Formula  Symmetry  Method  Remark  Magnetization M [μB/atom]
Rb₃In₂Sb₃  Cmcm, no. 63  r2SCAN  -  0.00
Fe₃CoGa  Cm, no. 8  r2SCAN+rVV10  -  1.90
ZnAu₂F₈  P2₁/c, no. 14  r2SCAN  -  0.00
Na₅Hf₂F₁₃  C2/m, no. 12  r2SCAN  -  0.00
La₉Co₂Sn₃  P3̄m1, no. 164  r2SCAN  -  0.00
VWO₄  Pbcn, no. 60  r2SCAN+U  -  0.50
Cu2HgGeSe2S2  C2  r2SCAN  -  0.00
RbSnBr3  Pnma  r2SCAN+rVV10  -  0.00
Zn₃WN₄  Pmn2₁, no. 31  LDA  -  0.00
HoCuGe  P6₃mc, no. 186  r2SCAN  4f moments left out  0.00
Mg₂HgCd₂Se₅  I4̄m2, no. 119  r2SCAN+rVV10  -  0.00
CaZrGeO₅  P1̄, no. 2  PBE0  -  0.00